formula & case & functional & remark & result \\
\hline
TMS-functionalized α-cristobalite SiO₂(101) with 2.4 O-TMS and 2.4 OH per nm² & C atom (in a molecule with no bond to the surface; bonded to N and 3 C; one of 2 alike) of intact adsorbed Mo(NtBu)2(NMe2)2, coverage 0.61 × 10¹⁴ cm⁻² & r2SCAN on r2SCAN+rVV10 geometries & one of several forms of this termination & ground-state q_Bader(C) 0.47 e; q_Bader(C) with the core hole (hole charge included) -0.66 e; Bader electrons gained by the adsorbate upon core-hole creation (overestimates the charge transfer) 0.05 \\
monoclinic hafnium oxide & pair made of sulfur substituting for oxygen and tin substituting for hafnium, ground-state structure at each charge state q & DFT-r2SCAN & not checked against measurements & lowest eigenvalue of the elastic dipole tensor in charge state 0 (positive for lattice expansion) 1.7 eV; middle principal value of the elastic dipole tensor Pij at q = 0 (positive = expands the crystal) 16.9 eV; largest eigenvalue of the defect force-dipole tensor at charge 0 (positive when the defect expands the lattice) 20.1 eV \\